Computed values

Experiment gives B2O3 (amorphous) an optical gap of 7.2 eV (UV absorption edge). DFT-LDA gives beta-B2O3 (space group Cmc21) (compare: structure) a computed E_g (LDA) of 8.57 eV.